We ran HSEsol on HfNi2Si2 [I4/mmm] (at 5 GPa) (remark: without LO-TO splitting) and found that its maximum zone-center phonon frequency (no LO-TO splitting) is 536 cm⁻¹.
When Sn3Ge3S2Te4 [Cm] is calculated with PBE0, the volume per atom is 28.4 Å³ per atom.
We ran LDA on orthorhombic La2AlSi2 [Immm] and found that its formation enthalpy is -0.65 eV per atom.
When orthorhombic nickel trialuminide [Pmmm] is calculated with r2SCAN, the B_0 is 126 GPa.
Experiment gives unstrained AgGaS2 (chalcopyrite, I-42d) a band gap of 2.55 eV. When tetragonal silver gallium sulfide (+1.5% strain applied along the [001] axis) is calculated with DD-r²SCANH, the computed band-gap energy is 2.60 eV.
We ran PBEsol+SOC on cubic V2MoRh [Fm-3m] (remark: doubtful) and found that its average Fermi velocity is 2.471 10⁵ m/s.
We ran PBEsol on triclinic In2AlGaSe4 [P1] (biaxially strained by +1.6% in the (001) plane, cell otherwise fixed) and found that its average nearest-neighbor distance is 2.574 angstrom, its shortest center-to-vertex distance in the Ga coordination polyhedron is 2.428 angstrom and its longest center-to-vertex distance in the Ga coordination polyhedron is 2.458 angstrom.
We ran SOGGA on tetragonal Ta2AuAl [I4/mmm] and found that its formation enthalpy is -0.25 eV per atom.
We ran LDA on tetragonal Nb2WMo [P4mm] and found that its computed band-gap energy is 0.00 eV.
We ran rVV10 on La2GaSbTe6 [Cm] (on the lattice of La2InSbTe6) and found that its computed E_g (direct) is 0.441 eV.
When orthorhombic Ta2NbB4 [Immm] (with the lattice vectors of Ta2VB4) is calculated with r2SCAN, the average nearest-neighbor distance is 2.034 angstrom and the average distance from the Nb site to its 12 nearest neighbors is 2.418 angstrom.
When Al2Ge [P63/mmc] is calculated with r²SCAN+D3(BJ), the D(E) averaged from about 0.2 eV below to about 0.2 eV above E_F is 0.176 states/eV per atom.
We ran PET-MAD-S 1.6+D3(BJ) (machine-learned potential) on monoclinic MgThBr6 [C2/m] and found that its B_0 is 16 GPa.
We ran r²SCAN+rVV10 on ScAgZrS4 [Imma] and found that its volume per atom is 21.8 Å³ per atom.
When orthorhombic CaCuZn2Sn [Fmm2] is calculated with r2SCAN (remark: doubtful: it relaxed to a cell whose proportions differ from the given one's by over 8%), the volume per atom is 19.9 Å³ per atom.
When trigonal NbTiMoS6 [P3m1] is calculated with GFN1-xTB (tight binding) (remark: doubtful: it relaxed to a cell whose proportions differ from the given one's by over 8%), the volume per atom is 16.7 Å³ per atom.